DFT results

r2SCAN run on SrFe2OS2 in Pmmn, T/K = 300 finished: phonon frequency below which 50% of the heat is carried = 53 cm⁻¹, phonon frequency below which 90% of the heat is carried = 120 cm⁻¹
r2SCAN+U run on MgFeP4O12 in C2/c, T/K = 600 finished: phonon frequency below which 50% of the heat is carried = 68 cm⁻¹, phonon frequency below which 90% of the heat is carried = 504 cm⁻¹
r2SCAN run on Cd2GeP4 in Pnma, T/K = 300 finished: phonon frequency below which 50% of the heat is carried = 36 cm⁻¹, phonon frequency below which 90% of the heat is carried = 114 cm⁻¹
r2SCAN run on Ba4Hf3TiO12 in Amm2, at 300 K finished: phonon frequency below which 50% of the heat is carried = 88 cm⁻¹, phonon frequency below which 90% of the heat is carried = 302 cm⁻¹